We ran DD-PBE0 on HSE06 geometries on gold on the zirconium site in m-ZrO<sub>2</sub> (charge -2, spin 1/2, about C1 symmetry, nucleus: Zr with 7 O at 2.07 to 2.30 Å, 3.05 Å from the atom with the most spin) (remark: not checked against measurements) and found that its ⁹¹Zr nuclear quadrupole coupling constant (NQCC) is -20.6 MHz.